DFT results

Calculations on the fragmentation of surface-bound Mo(PF₃)₆ into surface-bound Mo(PF₃)₅ and PF₃ on the silicon-terminated (10-11) face of MoSi₂ in its hexagonal form with r2SCAN+rVV10//rev-vdW-DF2 (remark: this method puts whole depositions too far uphill) yield a ΔE of reaction with adsorbates at infinite separation of -0.80 eV.

Calculations on HfO₂ in space group Pca2₁ (No. 29) ((111) film at +2% biaxial strain, uniform polarization reversal with the polar and spacer layers swapping roles) with LDA (remark: the same calculation in r2SCAN+rVV10 missed its lab check; real films switch at far lower fields) yield an intrinsic switching field from the maximum slope of the energy path, forward of 19.2 MV/cm and an intrinsic coercive field from the maximum slope of the switching path, backward of 19.2 MV/cm.